Calculated properties

When Al₃BAs₃Sb (P3m1) is calculated with MACE-MPA-0 (machine-learned potential), the energy of formation is -0.08 eV per atom.
We ran rVV10 on V₃Mo₃Sb₂ (R32) and found that its volume is 16.1 Å³ per atom.
We ran optB88-vdW on BiSbTe₂Cl₂ (Pm) and found that its bulk modulus is 26 GPa.
We ran LC-ωPBE on CaHgCl₂ (R3̄m) and found that its calculated smallest direct gap is 8.178 eV.
When NiCu₂Al₃ (Cmmm) (keeping the PtCu₂Al₃ lattice) is calculated with SCAN, the density of states within about 0.2 eV of the Fermi level is 0.250 states/eV per atom.
We ran rev-vdW-DF2 on InCuSe₂ (R3̄m) and found that its density of states within about 0.2 eV of the Fermi level is 0.125 states/eV per atom, its elastic constant C11 is 56.72 GPa, its elastic constant C12 is 25.68 GPa, its elastic constant C13 is 35.76 GPa, its elastic constant C33 is 165.5 GPa and its elastic constant C44 is 0.73 GPa.
When Pb5SSe3Te (I4mm) is calculated with SOGGA, the calculated smallest direct gap is 0.211 eV.
We ran r²SCAN+D3(BJ) on AcF₂I (P3̄m1) (-2.4% [11̄00] uniaxial strain) and found that its mean transverse strain is 0.706 %.
When Zr4InC2Se (P-6m2) is calculated with DFT (r2SCAN), the lattice constant a is 3.421 Å, the lattice constant c is 13.79 Å, the density is 6.921 g/cm³ and the mean distance to the nearest neighbour is 2.486 Å.
When SnPtS₂Se₂ (Cm) is calculated with HSE03, the calculated band gap is 0.79 eV.
When MnFeSe2 (P-4m2) is calculated with DFT (LDA), the volume is 16.7 Å³ per atom.
When AlGa₃P₂Sb₂ (C2) ((100) in-plane biaxial strain of -2%) is calculated with DFT (LDA), the volume is 23.0 Å³ per atom.